Calculated properties

Rh2Zn2Al7 (C2/m); r²SCAN; CIELAB lightness L* 82; redness (a*) 0.00; b* coordinate in CIELAB colour space 0.00; C* value in CIELAB color space 0.00
YZnTe$_2$ (Amm2, No. 38); r²SCAN+rVV10; CIELAB lightness L* 65; redness (a*) 1; b* coordinate in CIELAB colour space -2; C* value in CIELAB color space 3
SrCaGe$_3$ (Cmcm, No. 63); r²SCAN; CIELAB lightness L* 71; redness (a*) 1; b* coordinate in CIELAB colour space 3; C* value in CIELAB color space 4
Pd$_5$Au$_2$Zn$_2$ (C2/m, No. 12); r²SCAN; CIELAB lightness L* 82; redness (a*) 0.00; b* coordinate in CIELAB colour space 5; C* value in CIELAB color space 5
PdCuAg$_2$ (F-43m, No. 216); r²SCAN; CIELAB lightness L* 80; redness (a*) 1; b* coordinate in CIELAB colour space 1; C* value in CIELAB color space 1
YMgRh$_4$In$_2$ (P4/mmm, No. 123); r²SCAN; CIELAB lightness L* 76; redness (a*) 4; b* coordinate in CIELAB colour space -1; C* value in CIELAB color space 4
NiAl$_2$Si (P-3m1, No. 164); r²SCAN; CIELAB lightness L* 77; redness (a*) 1; b* coordinate in CIELAB colour space 2; C* value in CIELAB color space 2
LaPtSi$_3$ (I4mm, No. 107); r²SCAN; CIELAB lightness L* 78; redness (a*) -1; b* coordinate in CIELAB colour space 0.00; C* value in CIELAB color space 1
Pd8Sb2Te (C2/m); r²SCAN; CIELAB lightness L* 75; redness (a*) 3; b* coordinate in CIELAB colour space 5; C* value in CIELAB color space 6
Ba$_2$Pd$_2$Ga (C2/c, No. 15); r²SCAN; CIELAB lightness L* 77; redness (a*) 3; b* coordinate in CIELAB colour space 7; C* value in CIELAB color space 7
CaRu$_2$Sn$_2$B (P4/mmm, No. 123); r²SCAN; CIELAB lightness L* 70; redness (a*) 4; b* coordinate in CIELAB colour space -2; C* value in CIELAB color space 4
NaPd$_4$P$_2$ (Cmmm, No. 65); r²SCAN; CIELAB lightness L* 79; redness (a*) 0.00; b* coordinate in CIELAB colour space 2; C* value in CIELAB color space 2